Computed values

PET-OMAD-S (machine-learned potential) predicts that ordered NaNbSe1.5S0.5 [No. 156] has a Hill-averaged shear modulus GH of 40.49 GPa, a polycrystalline Young's modulus (Hill) of 101.2 GPa, an elastic constant C11 of 133.0 GPa, an elastic constant C12 of 49.39 GPa, an elastic constant C13 of 33.22 GPa and an elastic constant C33 of 112.2 GPa.

r2SCAN+SOC gives Mo4C3Si [No. 25] a density of states within about 0.4 eV of the Fermi energy of 0.343 states/eV per atom.

PBEsol+D4+SOC gives CsSrCl3 [P4/mbm] a mean atomic volume of 33.6 Å3/atom.

r2SCAN+SOC gives a neutral vacancy on the Mo sublattice in Ta3W3Mo [No. 160] (28-atom cell) a density of states within about 0.4 eV of the Fermi energy of 0.731 states/eV per atom.

SevenNet-0 (machine-learned potential) gives the (100) facet of NpFe2Si2 [No. 139] (3.9 Å film) a surface energy σ of 1.95 J/m^2.

mTASK predicts that Cd2TaNbO7 [No. 8] (remark: doubtful) has a harmonic mean of the directional hole effective masses of 1.850 m_e.

DFT-PBEsol predicts that Pd4Au3In2 [No. 12] has a density of states within about 0.2 eV of the Fermi energy of 0.323 states/eV per atom, a Hill-averaged shear modulus GH of 38.66 GPa, a polycrystalline Young's modulus (Hill) of 107.6 GPa, a Poisson's ratio (Hill) of 0.391, a longitudinal acoustic velocity (polycrystalline average) of 3.931 km s⁻¹ and a speed of sound (shear waves, polycrystal) of 1.661 km s⁻¹.

DFT-HSE06 gives the (010) facet of MgLa2Pt2Al3 [No. 8] (8.7 Å film) a density of states within about 0.2 eV of the Fermi energy of 0.479 states/eV per atom.